Calculations on an In atom (bonded to 5 O; 3.20 Å from the defect) at an O vacancy holding one H (charge -1; as H on metal; the missing O was bonded to 1 In, 1 Ga and 1 Zn; nearest metals In at 1.6 Å, Ga at 1.7 Å, Zn at 2.5 Å, Zn at 2.7 Å and Ga at 3.7 Å) in InGaZnO4 (amorphous) with HSE06 on r2SCAN geometries (remark: such values missed their lab check, which had only other elements; a learned potential made the glass; metals trap two of the electrons, and in HSE06 such forms are almost never as stable as charge +1) yield a ¹¹⁵In NMR quadrupolar coupling parameter C_Q of -236 MHz.